First-principles data

When Pt1 Zn4 (space group I4/m) is calculated with DFT-r2SCAN, the ρλ figure of merit along the worst transport axis is 13.3 ×10⁻¹⁶ Ω m².